Calculated properties

[PBEsol on rescaled r2SCAN geometries] Ni2Al3 [P-3m1], free-standing 0.66 nm diameter [2-1-10] nanowire, 10 atoms per repeat, as Al6Ni4: electronic density of states at the Fermi energy, N(EF) = 0.703 states/(eV atom)
[RPBE on rescaled r2SCAN geometries] Ti [P63/mmc, No. 194], freestanding nanowire (growth direction [0001], diameter 0.79 nm), periodic cell containing 13 atoms (remark: partly reconstructed from the ideal cut; a lower magnetic state may have been missed): electronic density of states at the Fermi energy, N(EF) = 0.800 states/(eV atom)
[r2SCAN on PBEsol geometries] RuAl [Pm-3m, No. 221], Al lattice sites left vacant at random, defect site fraction 11.8/100 overall, 24% on Al sites, spin-polarized with FM initial guess (remark: this functional tends to overestimate metals' moments; relaxed without spin): electronic density of states at the Fermi energy, N(EF) = 0.78 states/(eV atom)
[r2SCAN on PBEsol geometries] amorphous Ru24W36N40, melt-quenched (remark: a learned potential made the glass): Fermi-level density of states = 0.45 states/(eV atom)
[PBEsol on rescaled r2SCAN geometries] TaC [Fm-3m], free-standing 0.63 nm thick (110) film, 4 atomic layers: electronic density of states at the Fermi energy, N(EF) = 0.337 states/(eV atom)
[DFT (r2SCAN)] HfSi2 [Cmcm, No. 63], freestanding nanowire (growth direction [001], diameter 1.54 nm), 42 atoms per unit cell, composition Hf14Si28 (remark: partly reconstructed from the ideal cut): electronic density of states at the Fermi energy, N(EF) = 0.253 states/(eV atom)
[PBEsol on rescaled r2SCAN geometries] TaSi2 [P6222, No. 180], freestanding nanowire (growth direction [10-10], diameter 0.58 nm), 15 atoms per unit cell, composition Ta5Si10 (remark: partly reconstructed from the ideal cut): electronic density of states at the Fermi energy, N(EF) = 0.359 states/(eV atom)
[LDA on PBEsol geometries] Ni3Al [Pm-3m], randomly placed Al vacancies, 5.8 per 100 lattice sites, or 23% of the Al sites, begun with parallel moments (remark: any ferromagnetism of this host is weak, and may not be real): electronic density of states at the Fermi energy, N(EF) = 1.1 states/(eV atom)
[r2SCAN on PBEsol geometries] PtAl2 [Fm-3m], antisite disorder, long-range order parameter 0.00, where 1 is ordered and 0 random (remark: the lattice partly rebuilt itself on relaxing; a cell changed shape, which a film might not allow): electronic density of states at the Fermi energy, N(EF) = 0.27 states/(eV atom), excess energy per atom over the defect-free crystal = 0.284 eV/atom
[LDA on PBEsol geometries] Cu [Fm-3m, No. 225], randomly distributed substitutional Ta on Cu sites, 12.0 for every 100 atomic sites of the perfect crystal: electronic density of states at the Fermi energy, N(EF) = 0.45 states/(eV atom)
[LDA on PBEsol geometries] W [Im-3m, No. 229], randomly distributed substitutional In on W sites, 12.0 for every 100 atomic sites of the perfect crystal: electronic density of states at the Fermi energy, N(EF) = 0.48 states/(eV atom)
[DFT (r2SCAN)] Al2Sc [Fd-3m, No. 227], free-standing (100) slab, 1.83 nm thick,, 19 atomic layers, symmetric Al termination: electronic density of states at the Fermi energy, N(EF) = 0.521 states/(eV atom)
[DFT (PBEsol)] NiSi [Pnma, No. 62], randomly distributed substitutional Ti on Ni sites, 6% of Ni sites, equivalent to 3.1 per 100 total lattice sites: electronic density of states at the Fermi energy, N(EF) = 0.35 states/(eV atom)
[LDA on PBEsol geometries] NiSi2 [Fm-3m], randomly placed Co atoms on Ni sites, 12.1 per 100 lattice sites, or 36% of the Ni sites: electronic density of states at the Fermi energy, N(EF) = 0.14 states/(eV atom)
[DFT (r2SCAN)] NbSi2 [P6222, No. 180], freestanding nanowire (growth direction [0001], diameter 1.01 nm), 36 atoms per unit cell, composition Nb12Si24 (remark: partly reconstructed from the ideal cut; magnetic here, unlike the bulk, perhaps spuriously; functionals differ widely on its moments; its moments gain little, and may vanish with more k-points): electronic density of states at the Fermi energy, N(EF) = 0.431 states/(eV atom)
[r2SCAN on PBEsol geometries] Al3Ti [I4/mmm, No. 139], site-exchange disorder, D0₂₂, order parameter η = 0.50, η = 1 for full order and 0 for a random solution, moments initially aligned (remark: a cell changed shape, which a film might not allow; this functional tends to overestimate metals' moments; relaxed without spin): electronic density of states at the Fermi energy, N(EF) = 0.51 states/(eV atom), excess energy per atom over the defect-free crystal = 0.176 eV/atom